When GaTa3N6 (space group P4/nmm) is calculated with r2SCAN, the volume is 15 Å³ per atom.